Simulation summary

## α-GeSe, Ge-site vanadium
hybrid DFT (HSE06) results
r_min(V–Se), charge state q = 0: 2.58 Å
Δr(V) from the lattice site, q = 0: 0.78 Å